the transition state in the aqueous cleavage of the Si-Cl bond of Si(OSiH3)2(OH)-Cl (a cluster model of SiO2 with leftover Cl) by OH⁻ (3 further explicit waters, etchant at 1 mol/L, direct path with no adduct; at this point: Si-O forms, Si-Cl breaks and 3 H transfers) was studied in B3LYP-D4/C-PCM, where its Si–Cl_LG distance (LG: leaving group) equals 2.339 angstrom, its imaginary frequency (absolute value) equals 135 cm^-1, its length of the forming Si–O bond equals 2.139 angstrom and its angle between the incoming and leaving groups at the reaction center equals 174 °.
Within harmonic transition-state theory on rev-vdW-DF2, scission of surface-bound CHCCCHCHC into surface-bound CHCHCCCH and a carbon adatom on the Ni/Si termination of NiSi(111) (remark: this method missed its lab check on barriers) is found to have a log10 of the forward rate constant in s⁻¹ at 200 °C of -0.4, a log10 of the forward rate constant in s⁻¹ at 300 °C of 2.0 and a log10 of the forward rate constant in s⁻¹ at 400 °C of 3.7.
Within r²SCAN+rVV10, the etch step *Rh + *Br → RhBr(g) (the Rh is an adatom, and takes Br from the terrace) on Br-covered Rh(111) (1.0 Br atoms per nm² on the terrace) (surface unit cell of 0.99 nm²) (remark: r2SCAN+rVV10's magnetism here may be an artefact) is found to have a Bader charge on the reacting Br atom in the transition state of -0.35 e.
Within ωB97M(2)//PBE0-D3(BJ), the gas-phase reaction InMeCl2 → InCl2 + Me (remark: not checked against measurements) is found to have a bond dissociation enthalpy, ΔH_298 of 268.3 kJ mol⁻¹.
substitutional Ir on the W site in amorphous W50Si20N30 (mean value over the sites sampled) was studied in RPBE on r²SCAN geometries (remark: not checked against measurements; a learned potential made the glass; the glass settled further at some sites; sites were chosen for an easy hop of the host's atom), where its binding energy with an adjacent tungsten vacancy, positive when binding is favorable equals 0.27 eV.
Within B3LYP-D4/C-PCM, the second intermediate in the aqueous cleavage of the Zr-O bond of Zr(OH)3-OSi(OH)3 (a cluster model of a silicate of Zr) by H2O2 (keeping its O-O bond) (3 further explicit waters, etchant at 1 mol/L, a path on which the metal first binds the new group; at this point: with the bond whole and a new group other than water on the metal) is found to have a Zr–O_LG distance (LG: leaving group) of 2.122 angstrom.
the transition state (TS) for gas-phase formation of W(OSi(NH2)3)F5 and HF from WF6 and Si(OH)(NH2)3 (singlet path; second reactant: a molecular model of a silanol on nitride; surface modeled: silicon nitride) was studied in ωB97X-D3(BJ), where its length of the forming H–F bond equals 1.07 angstrom and its Mayer bond order between the bond-forming H and F atoms equals 0.60.
An In atom (bonded to 4 O; 2.92 Å from the defect) at an O vacancy (charge 0; the missing O was bonded to 3 In and 1 Zn; nearest metals In at 1.7 Å, Zn at 2.0 Å, In at 2.5 Å, In at 2.9 Å and In at 2.9 Å) in amorphous InGaZnO4 of low density (5.53 g/cm³) was studied in r²SCAN (remark: not checked against measurements; a learned potential made the glass; with the core hole its sign may differ), where its ΔEB(In 1s, initial state) with respect to the pristine-film In average equals 0.25 eV and its initial-state indium 1s core-electron binding energy minus that of the same atom without the defect equals 0.28 eV.
Oxygen-site carbon complexed with silicon-site phosphorus in low quartz (SiO2) (charge +1, C1 symmetry, atom: the defect's C, with 1 P and 1 Si as neighbours) was studied in RPBE at r²SCAN's lattice, where its ωE (stiffest axis, all other atoms clamped) equals 1008 cm^-1.
(ethylcyclopentadienyl)(pyrrolyl)ruthenium adsorbed on clean C54-TiSi2(001) surface (in-plane cell area 1.57 nm², pressure of the gas 10 Pa) was studied in transition-state theory on r²SCAN+rVV10 (remark: not checked against measurements; the adsorbed molecule has a nearly broken bond; the slab has a lower form), where its log10 of the equilibrium fractional coverage by the intact molecule at 250 °C, ignoring reactions equals 0.0.
the rock-salt phase of Al0.67Sc0.33N containing 18.8 at.% Mg (cation basis) with a compensating N-site vacancy fraction of 6.25% (cell and ions relaxed to zero stress, single Al23Sc16Mg9N45 SQS cell) was studied in GGA-PBEsol (remark: the same calculation in HSE06 missed its lab check), where its calculated E_gap (counting any defect levels) equals 0.93 eV.
Li and P co-doped wurtzite AlN (8.33% and 8.33% of cation sites, respectively) (cell and ions relaxed to zero stress, single Al40Li4P4N48 SQS cell) was studied in HSE, where its longitudinal acoustic velocity along c (open circuit) equals 9.79 km s⁻¹.
the reaction 5 Al(C2H5)3(g) + TaF5(g) → Ta(s) + 5 Al(C2H5)2F(g) + 5/2 C2H4(g) + 5/2 C2H6(g) was studied in ωB97M(2) with measured sublimation enthalpies (remark: the same calculation in ωB97M-V missed its lab check), where its ΔrH(298 K) equals -1.55 eV.
gaseous InCl3(AsH3)⁻ (doublet, in loosely held pieces, anion of: (arsine)trichloroindium) was studied in ωB97X-D3(BJ), where its smallest In–Cl separation equals 2.432 angstrom and its In-As internuclear distance equals 3.697 angstrom.
Within r²SCAN+rVV10//rev-vdW-DF2, CH2C(CH)O(ads) → CH2C(C)O(ads) + H(ads) on the Ru(10-11) surface (remark: not checked against measurements) is found to have a reaction energy E_rxn, non-interacting separate adsorbates of -0.64 eV.
Within HSE06 on r²SCAN geometries, an In atom (bonded to 4 O and 1 H; to 5 O without the defect; 1.77 Å from the defect) at an O vacancy holding two H (charge 0; as two H on metals; the missing O was bonded to 2 In and 2 Zn; nearest metals Zn at 1.8 Å, In at 2.2 Å, In at 2.4 Å, Zn at 3.0 Å and Ga at 3.4 Å) in amorphous indium gallium zinc oxide with an atomic ratio of In:Ga:Zn = 1:1:2 (remark: such values missed their lab check, which had only other elements; a learned potential made the glass) is found to have a QCC C_Q for In-115 of 144 MHz.
a shorted SrMoO3(001)/KNbO3(001)/SrMoO3(001) MFM stack (tetragonal P4mm ferroelectric, MoO2 electrode termination) (17 cation planes thick, ending in KO, cubic perovskite SrMoO3 strained to fit the film, abrupt single-domain model, at the interface that the polarization points away from) was studied in r²SCAN+rVV10 (remark: not checked against measurements), where its d(outermost film cations–first electrode plane) equals 2.06 angstrom, its electrode rumpling (first atomic layer) equals 0.13 angstrom, its Q_Bader/A of the electrode's nearer half equals 1.31 e/nm², its mean Bader charge q_Bader of the film's outermost O equals -1.09 e and its maximum vertical offset Δz of the film's O from its outermost cations (positive toward the electrode) equals 0.10 angstrom.
the gas-phase reaction ScCl3(OH2) → ScCl3 + H2O was studied in a collision-limit estimate on r²SCAN-D4//PBE0-D3(BJ) (remark: not checked against measurements), where its upper bound on log10(k∞/s⁻¹) at 200 °C equals 3.1, its upper bound on log10(k∞/s⁻¹) at 300 °C equals 5.4 and its upper bound on log10(k∞/s⁻¹) at 400 °C equals 7.0.
Within binary-encounter-Bethe (BEB) theory on Hartree-Fock orbitals with an ωB97M-V threshold, gaseous TaCl4(NEtMe) (name: tetrachloro(ethylmethylamido)tantalum) (remark: not checked against measurements; Hartree-Fock's electronic state may differ from DFT's) is found to have an electron-impact TICS at 10 eV of 0.0375 Å², an electron-impact TICS at 12 eV of 0.353 Å², an electron-impact TICS at 15 eV of 2.45 Å², an electron-impact TICS at 20 eV of 8.30 Å², an electron-impact TICS at 30 eV of 16.6 Å² and an electron-impact TICS at 50 eV of 23.7 Å².
Within LDA, P42/nmc ZrO2 containing 6.25 cation% La, 3.12 cation% Ce and compensating vacancies on 1.56% of O sites (cell and ions relaxed to zero stress, single Zr29La2CeO63 SQS cell) (remark: not checked against measurements) is found to have a ⟨ε∞⟩ of 5.61.
Within RPBE//r²SCAN+rVV10, the etch step *Hf + *OH + HF(g) + H2O(g) → *Hf-F + H2O(g) + H2O(g) (HF turning OH into H2O, with H2O as the proton's relay) on amorphous HfO2 with a surface OH concentration of 6.7 × 10¹⁴ cm⁻² (surface unit cell of 1.19 nm²) (remark: not checked against measurements; a better way to the gas may need less; one patch of a glass that a learned potential made) is found to have a total desorption energy of both gaseous products of 0.07 eV.
the gas-phase reaction GaCpMe2 → GaMe2 + Cp was studied in PBE0-D3(BJ) (remark: not checked against measurements), where its bond dissociation enthalpy, ΔH_298 equals 285.9 kJ mol⁻¹ and its reaction entropy ΔSr (298 K, 1 bar) equals 194 J/(mol K).
Within r²SCAN+rVV10, the etch step (*N)3SiF + HF(g) + H2O(g) → (*N)2SiF2 + *NH + H2O(g) (HF breaking the Si-N back bond, with H2O as the proton's relay) on a-Si3N4 surface model with 4.3 NH2 sites and 4.3 NH sites per nm² (reacting Si: initial d(Si-F) = 1.61 Å, d(Si-N) = 1.74, 1.74, 1.75 Å, 1.74 Å bond broken, 1.16 nm² supercell) (remark: one patch of a glass that a learned potential made; one site of one small amorphous model; the surface is metastable, as it has a lower form) is found to have a highest occupied orbital energy of the initial slab on the absolute vacuum scale of -4.72 eV and a position of the slab's lowest empty level prior to reaction, with the vacuum level set to zero of -0.86 eV.
Within r²SCAN with HSE06 band edges, a nitrogen interstitial defect in bixbyite Dy2O3 (chemical potentials referenced to the elemental phases) (remark: a lower state may be missing; the guest's 4f shell is frozen; not checked against measurements) is found to have a defect formation energy E^f for a mid-gap Fermi level of 3.91 eV and a lowest-formation-energy charge state at midgap of 0.00 e.
Within r²SCAN+rVV10, HBr/Mo(110), clean surface (not dissociated, surface concentration 0.89E14 cm-2) (remark: at best metastable, as a reacted form is lower in r2SCAN+rVV10) is found to have a net charge of the adsorbed species by Bader partitioning of -0.09 e and an adsorbate-induced work-function shift, Δφ of -0.50 eV.
Within transition-state theory on ωB97M(2)//PBE0-D3(BJ), the gas-phase reaction PH2F → PH + HF (remark: not checked against measurements; the program warned about an electronic state; the products need a change of spin) is found to have a log10[k∞(200 °C)/s⁻¹] of -20.6, a log10[k∞(300 °C)/s⁻¹] of -14.5 and a log10[k∞(400 °C)/s⁻¹] of -10.2.
An O atom (bonded to 3 In; 3.42 Å from the defect) at an O vacancy (charge +2; the missing O was bonded to 2 In and 2 Zn; nearest metals In at 2.4 Å, Zn at 2.5 Å, Zn at 2.5 Å, In at 2.7 Å and Zn at 3.0 Å) in amorphous indium gallium zinc oxide with an atomic ratio of In:Ga:Zn = 5:1:3 was studied in r²SCAN (remark: such values missed their lab check; a learned potential made the glass; the sign means little, as η is near 1), where its ¹⁷O C_Q equals 4.09 MHz and its EFG asymmetry parameter η equals 0.90.
Within ωB97M-V//ωB97X-D3(BJ), the gas-phase dissociation GaMe(vinyl) → GaMe + C2H3 (remark: not checked against measurements) is found to have an energy required to break the bond at T = 0 K of 1.71 eV.
Within r²SCAN with semicore states, an O atom (bonded to 1 In, 1 Ga and 2 Zn at 1.96 to 2.14 Å) in amorphous indium gallium zinc oxide with an atomic ratio of In:Ga:Zn = 2:2:1 (quenched structure 5, no defects) (remark: such values missed their lab check; a learned potential made the glass) is found to have a ¹⁷O C_Q of 3.16 MHz.
The reaction Ta(NtBu)(NMe2)3 → Ta(NtBu)(NMe2)2* + NMe2* (Ta(NtBu)(NMe2)3 = (tert-butylimido)tris(dimethylamido)tantalum) at a full inhibitor layer of butanethiol (bound by BuSH → C4H9* + S* + ½ H2; 2.7 per nm²), less one molecule per cell, on clean W(110) surface (1.48 nm² surface unit cell) was studied in r²SCAN+rVV10 (remark: not checked against measurements; a higher saddle may lie on the way; the inhibitors move aside, over an unknown barrier), where its apparent activation energy relative to the separated reactants equals -0.82 eV, its activation barrier from the adsorbed state equals 0.28 eV and its ΔE‡ shift of the TS level by the inhibitor (inhibited − uninhibited, best site on each) equals 3.51 eV.
Within ωB97M-V//r²SCAN+rVV10, B2H6 adsorbate on hydroxylated hexagonal wurtzite ZnO(10-10) with surface densities of 3.0 nm⁻² terminal OH, 3.0 nm⁻² bridging OH and 3.0 nm⁻² H2O (coverage 0.75 per nm², reacted: 1 of its B on 1 O, rearranged, and in the adsorbate 1 B-H bond opened, and in the surface 1 O-H bond opened and 1 O-H bond formed) (remark: not checked against measurements; other products may be lower) is found to have a reactive adsorption energy relative to the gas-phase molecule (negative = exothermic) of -0.82 eV.
P_Te in free-standing monolayer GaTe was studied in r²SCAN+rVV10 (remark: not checked against measurements), where its formation energy when neutral (from black P and solid Te) equals 1.13 eV.